| Crystal | Case | Theory | Remark | log10(rate/s⁻¹) per free site, from the gas at 1 Torr and 25 °C | log10(rate/s⁻¹) per free site, from the gas at 1 Torr and 250 °C | log10(rate/s⁻¹) per free site, from the gas at 1 Torr and 600 °C |
|---|---|---|---|---|---|---|
| non-crystalline SiO2 with 4.1 F atoms per square nanometre | etch step (*O)3SiF + Cl(g) → (*O)2SiClF + *O• (Cl• breaking the Si-O back bond, from the Si side), at a site where one Si atom starts bonded to F at 1.56, O at 1.61, O at 1.62, O at 1.63 Å, 1.45 nm² cell | transition-state theory on rev-vdW-DF2//r2SCAN+rVV10 | r2SCAN+rVV10 missed its lab check on barriers; one patch of a glass that a learned potential made; one site of one small amorphous model; semilocal DFT tends to lower or remove radicals' barriers; the surface is metastable, as it has a lower form; without the halogen atom's spin-orbit coupling | -7.1 | -2.4 | 0.2 |